Simulation summary

rev-vdW-DF2 gives O adlayer on the Al-terminated Ni$_2$Al$_3$(10$\bar{1}$1) surface (1.21 nm² cell) (remark: the surface itself rearranges; lies above a mixture of thinner and denser layers in rev-vdW-DF2; may be far too high, as forms that rebuild the surface were set aside) a work function (14.1 per nm²) of 4.60 eV and a mean Bader charge per adsorbate (14.1 per nm²) of -1.69 e.